Simulation summary

[transition-state theory on r2SCAN+rVV10] amorphous fluorinated silicon oxide (SiOF) with 7 at.% fluorine (simulation cell Si36F8O68), reaction Si-O + H2S → Si-SH + H-O of one molecule with one Si-O bond, at one 1.59 Å bond picked as typical, with the attacked Si bonded to 1 F and 3 O, and the leaving O to 2 Si at an angle of 153° to the bond (remark: not checked against measurements; the glass is a bond-switching model; rough, as the saddle's unstable mode wasn't resolved; the attacked bond doesn't fully break; no tunnelling or back reaction): base-10 logarithm of the ZPE-inclusive rate prefactor in s⁻¹ at 900 °C = 11.5